| Compound | Case | Method | Remark | ΔE_rxn (separated reactants → adsorbed products) [eV] |
|---|---|---|---|---|
| Mo(110) (clean surface) | reaction MoO2Cl2 → MoO2Cl2* (between the inhibitors) at a full inhibitor layer of 1-hexyne (bound by BuCCH → C6H9* + ½ H2; 5.9 per nm²), less one molecule per cell,, 1.54 nm² cell | rev-vdW-DF2//r2SCAN+rVV10 | not checked against measurements | -2.26 |
| Ru(0001) (clean surface) | reaction Ru(dmbd)(CO)3 → Ru(dmbd)(CO)2* + CO* (Ru(dmbd)(CO)3 = tricarbonyl(2,3-dimethylbutadiene)ruthenium) at a full inhibitor layer of acetylacetone (enol) (bound by Hacac → C5H7O2* + ½ H2; 2.5 per nm²), less one molecule per cell,, 1.57 nm² cell | optB88-vdW//r2SCAN+rVV10 | not checked against measurements | -2.63 |